According to r²SCAN, Mg2AuGa [P4/mmm] has a N(E$_{F}$) including spin-orbit coupling of 0.29 per eV per atom.

According to r²SCAN, Be$_{8}$W$_{3}$Nb [P3m1] has a N(E$_{F}$) including spin-orbit coupling of 0.26 per eV per atom and a cohesive energy including spin-orbit coupling of 5.25 eV/atom.

According to r²SCAN, HfMn10Si2 [Cmcm] has a N(E$_{F}$) including spin-orbit coupling of 0.58 per eV per atom and a cohesive energy including spin-orbit coupling of 3.83 eV/atom.

At the r2SCAN+rVV10 level, Ta2TeSe3 [P-6m2] shows a N(E$_{F}$) including spin-orbit coupling of 0.60 per eV per atom.

According to r²SCAN, Cu$_{2}$IrMg$_{3}$ [P-3m1] has a N(E$_{F}$) including spin-orbit coupling of 0.29 per eV per atom and a cohesive energy including spin-orbit coupling of 3.40 eV/atom.

According to r2SCAN+rVV10, SnGaBa$_{2}$S$_{5}$ [Cmc2$_{1}$] has a N(E$_{F}$) including spin-orbit coupling of 0.32 per eV per atom.

According to r²SCAN, Ti$_{2}$HfSi$_{2}$ [P4/mbm] has a N(E$_{F}$) including spin-orbit coupling of 0.73 per eV per atom and a cohesive energy including spin-orbit coupling of 5.70 eV/atom.

According to r2SCAN+rVV10, CsRb2PuI8 [P2/m] has a N(E$_{F}$) including spin-orbit coupling of 0.35 per eV per atom.